Calculated properties

crystal & symmetry & functional & remark & heat of formation [eV per atom] & lab value \\
\hline
Cu2NiZrO4 & P2/m & PBEsol & - & -1.54 & - \\
rhombohedral CsLi$_2$BiBr$_6$ & #148 & SevenNet-0 (machine-learned potential) & - & -1.42 & - \\
trigonal In$_2$Ga$_2$Sb$_3$As & #156 & HSE06 & - & -0.20 & - \\
tetragonal Pt$_5$InP & #123 & RPA@r2SCAN & - & -0.47 & - \\
LaSc2In2Ga & I4/mmm & r2SCAN+SOC & - & -0.57 & - \\
Pt3IrSi2 & Cm & PBEsol & doubtful: it relaxed to a cell whose proportions differ from the given one's by over 8% & -0.75 & - \\
monoclinic Al$_3$GaSe$_2$S$_2$ & #6 & PET-OMat-S+D3(BJ) (machine-learned potential) & - & -0.75 & - \\
trigonal In$_2$ZrBr$_6$ & #164 & MS2 & doubtful: it includes the strain energy of another functional's geometry & -1.16 & - \\
MgGaInSe2Te2 & C2 & PET-MAD-S 1.6 (machine-learned potential) & - & -0.77 & - \\
HgF2 & Fm-3m & r2SCAN & - & -1.61 & formation enthalpy = -422.6 kJ/mol (fluorite (C1), 298.15 K) \\
hexagonal BaCdOTe & #186 & r2SCAN & - & -1.76 & - \\
tetragonal WIr$_2$Ga & #123 & BEEF-vdW & - & -0.35 & - \\
tetragonal SrZrRh$_2$ & #123 & r2SCAN & - & -0.60 & - \\
tetragonal LiKAl$_2$S$_4$ & #82 & r2SCAN & - & -1.43 & - \\
tetragonal CsRbAu$_2$ & #123 & HSE06 & doubtful: it includes the strain energy of another functional's geometry & -0.23 & - \\
rhombohedral Sr$_2$AuO$_2$Br & #166 & SevenNet-l3i5 (machine-learned potential) & - & -2.05 & - \\